Computed values

According to r²SCAN, K2Pb2O3 (I213) has a ρ_calc of 5.95 g cm⁻³, an energy relative to competing phases of -55 meV/atom and a cohesive energy of 3.69 eV/atom. Measurements on it find a density of 5.98 g/cm³ (cubic).